At the r2SCAN level, Ca$_3$In$_2$ in C2/c, monoclinic shows an absorption cross section per unit volume of a small sphere in water from 400 to 700 nm of 34 μm²/μm³ and an absorption cross section per unit volume of a small sphere in water from 700 to 1350 nm of 5.4 μm²/μm³.
According to r2SCAN, W2RhPt in P4/mmm has an absorption cross section per unit volume of a small sphere in water from 400 to 700 nm of 8.8 μm²/μm³ and an absorption cross section per unit volume of a small sphere in water from 700 to 1350 nm of 3.7 μm²/μm³.
According to r2SCAN, NiRhIr$_4$ in P4/mmm, tetragonal has an absorption cross section per unit volume of a small sphere in water from 400 to 700 nm of 7.5 μm²/μm³ and an absorption cross section per unit volume of a small sphere in water from 700 to 1350 nm of 1.8 μm²/μm³.
According to r2SCAN, TiPdAuGa in F-43m has an absorption cross section per unit volume of a small sphere in water from 400 to 700 nm of 12 μm²/μm³ and an absorption cross section per unit volume of a small sphere in water from 700 to 1350 nm of 7.3 μm²/μm³.
According to r2SCAN, Nb$_4$CrRu$_3$ in P4/mmm, tetragonal has an absorption cross section per unit volume of a small sphere in water from 400 to 700 nm of 8.6 μm²/μm³ and an absorption cross section per unit volume of a small sphere in water from 700 to 1350 nm of 3.6 μm²/μm³.
According to r2SCAN, ScNi2Sn3 in I4/mmm has an absorption cross section per unit volume of a small sphere in water from 400 to 700 nm of 15 μm²/μm³ and an absorption cross section per unit volume of a small sphere in water from 700 to 1350 nm of 5.9 μm²/μm³.
According to r2SCAN, Hf4PdAu in P4/mmm has an absorption cross section per unit volume of a small sphere in water from 400 to 700 nm of 13 μm²/μm³ and an absorption cross section per unit volume of a small sphere in water from 700 to 1350 nm of 5.0 μm²/μm³.
At the r2SCAN level, Sr$_4$Zn$_6$F$_{19}$ in I23, cubic shows an absorption cross section per unit volume of a small sphere in water from 400 to 700 nm of 0.95 μm²/μm³ and an absorption cross section per unit volume of a small sphere in water from 700 to 1350 nm of 9.6 μm²/μm³.
According to r2SCAN, β-dysprosium has an absorption cross section per unit volume of a small sphere in water from 400 to 700 nm of 18 μm²/μm³ and an absorption cross section per unit volume of a small sphere in water from 700 to 1350 nm of 10 μm²/μm³.
According to r2SCAN, YRuSi$_2$ in Pnma, orthorhombic has an absorption cross section per unit volume of a small sphere in water from 400 to 700 nm of 17 μm²/μm³ and an absorption cross section per unit volume of a small sphere in water from 700 to 1350 nm of 5.4 μm²/μm³.
At the r2SCAN level, CuAgSn in F$\bar{4}$3m, cubic shows an absorption cross section per unit volume of a small sphere in water from 400 to 700 nm of 23 μm²/μm³ and an absorption cross section per unit volume of a small sphere in water from 700 to 1350 nm of 1.2 μm²/μm³.
According to r2SCAN, ScZr6Co2 in Immm has an absorption cross section per unit volume of a small sphere in water from 400 to 700 nm of 13 μm²/μm³ and an absorption cross section per unit volume of a small sphere in water from 700 to 1350 nm of 4.3 μm²/μm³.
According to r2SCAN, ZrRh$_3$Ga$_2$ in P$\bar{3}$m1, trigonal has an absorption cross section per unit volume of a small sphere in water from 400 to 700 nm of 11 μm²/μm³ and an absorption cross section per unit volume of a small sphere in water from 700 to 1350 nm of 5.5 μm²/μm³.
According to r2SCAN, Ba$_2$Ru$_2$P$_2$N in C2/m, monoclinic has an absorption cross section per unit volume of a small sphere in water from 400 to 700 nm of 17 μm²/μm³ and an absorption cross section per unit volume of a small sphere in water from 700 to 1350 nm of 6.9 μm²/μm³.
At the r2SCAN+rVV10 level, SrLa$_2$Se$_3$ in P$\bar{3}$m1, trigonal shows an absorption cross section per unit volume of a small sphere in water from 400 to 700 nm of 18 μm²/μm³ and an absorption cross section per unit volume of a small sphere in water from 700 to 1350 nm of 25 μm²/μm³.
According to r2SCAN+rVV10, KLiSe2 in I-42d has an absorption cross section per unit volume of a small sphere in water from 400 to 700 nm of 14 μm²/μm³ and an absorption cross section per unit volume of a small sphere in water from 700 to 1350 nm of 27 μm²/μm³.